| compound | symmetry | method | remark | largest ω$_{LO}$ among the polar modes [cm^-1] | experiment |
|---|---|---|---|---|---|
| cubic tantalum manganese iron germanide TaMnFeGe | #216 | r2SCAN | - | 348 | - |
| cubic cesium magnesium fluoride | #221 | r2SCAN | - | 436 | - |
| Ba4Zr3S10 | I4/mmm | r²SCAN and r²SCAN+rVV10 | - | 432 | - |
| rhombohedral barium scandium rhodium oxide Ba$_{3}$ScRhO$_{6}$ | #167 | r2SCAN | - | 597 | - |
| tetragonal ordered Sr$_{0.2}$Ca$_{0.8}$Te | #139 | r²SCAN and r²SCAN+rVV10 | - | 222 | - |
| YScO3 | P63/mmc | r2SCAN | - | 696 | - |
| monoclinic lead selenite | #11 | r2SCAN | - | 814 | - |
| rhombohedral manganese scandium titanium oxide MnSc$_{2}$TiO$_{6}$ | #146 | r²SCAN+U and HSE06 | - | 753 | - |
| β-TeO2 | Pbca | r²SCAN and r²SCAN+rVV10 | - | 720 | - |
| orthorhombic BaHgGeSe$_{4}$ | #40 | r²SCAN and r²SCAN+rVV10 | - | 306 | - |
| tetragonal manganese aluminum silicide MnAlSi | #107 | r2SCAN | - | 512 | - |
| rhombohedral barium gold phosphide Ba$_{2}$AuP | #160 | r²SCAN and r²SCAN+rVV10 | - | 247 | - |
| monoclinic calcium copper rhodium oxide Ca$_{2}$CuRh$_{3}$O$_{8}$ | #8 | PBEsol+U | - | 640 | - |
| triclinic As$_{2}$Te$_{3}$O$_{11}$ | #2 | r²SCAN and r²SCAN+rVV10 | - | 893 | - |
| orthorhombic BaMoOF$_{4}$ | #57 | r²SCAN+U and HSE06 | - | 701 | - |
| CaCu3Sn4O12 | Im-3 | r²SCAN and HSE06 | - | 728 | - |
| trigonal BaGeIrO$_{6}$ | #149 | r²SCAN and HSE06 | - | 710 | - |
| trigonal Sr$_{3}$Ga$_{3}$Ge$_{2}$TaO$_{14}$ | #150 | r2SCAN | - | 832 | - |
| orthorhombic ordered Cd$_{0.6}$Zn$_{0.4}$Te$_{0.2}$Se$_{0.8}$ | #44 | r²SCAN and r²SCAN+rVV10 | - | 230 | - |
| monoclinic lithium tartrate | #9 | r²SCAN and r²SCAN+rVV10 | - | 3181 | - |
| triclinic lithium tungsten oxide Li$_{4}$WO$_{5}$ | #2 | r2SCAN | - | 858 | - |
| hexagonal LaTeF | #187 | r2SCAN | - | 312 | - |
| La2O2Se | P-3m1 | r2SCAN | - | 524 | - |
| CuInZrSeS2 | Cmcm | r2SCAN | - | 317 | - |
| SrCr2O4 | Pmmn | r²SCAN+U and HSE06 | - | 696 | - |
| CdSe | R3m | r²SCAN and r²SCAN+rVV10 | - | 206 | CdSe (phase not stated): zone-centre LO phonon = 222 cm⁻¹ (single crystal, 77 K, bulk crystal, photoluminescence phonon replicas) |
| rhombohedral BaHf(BO$_{3}$)$_{2}$ | #148 | r2SCAN | - | 1406 | - |
| Rb2PtI6 | Fm-3m | r²SCAN and r²SCAN+rVV10 | has imaginary modes | 184 | - |
| monoclinic BAsO$_{3}$ | #14 | r²SCAN and r²SCAN+rVV10 | - | 1414 | - |
| monoclinic YAg(SO$_{4}$)$_{2}$ | #11 | r2SCAN | - | 1280 | - |
| orthorhombic calcium zinc arsenide Ca$_{2}$ZnAs$_{2}$ | #36 | r2SCAN | - | 263 | - |
| rhombohedral MnZr(BO$_{3}$)$_{2}$ | #148 | r²SCAN+U and HSE06 | - | 1392 | - |